* InGaZnO4 (space group P2/m), Os on Ga's site, Ga and Zn ordered in rows, charge +3, spin 1, about Cs symmetry, nucleus: O with 1 Os at 1.89 Å and 3 In at 2.30 to 2.39 Å, 1.89 Å from the atom with the most spin: PBEsol on HSE06 geometries isotropic part of the ¹⁷O hyperfine tensor -2.83 MHz, ¹⁷O anisotropic HFCC A_aniso (A∥ = A_iso + 2A_aniso) 6.87 MHz, oxygen-17 quadrupole coupling constant (QCC) -3.23 MHz, atomic spin population (Voronoi partitioning) 0.180 electrons
* α-cristobalite SiO2(101) with 4.9 single silanols per nm², C atom (in a molecule with no bond to the surface; bonded to 3 H and N; one of 4 alike) of intact adsorbed Hf(NEtMe)4, coverage 0.61 per nm²: r2SCAN+rVV10 (remark: at best metastable, as a reacted form is lower) shortest C–H bond 1.09 Å, maximum C–H bond length 1.10 Å, d(C–N) 1.45 Å, z − z(top heavy atom of the adsorbate-free surface) 5.7 Å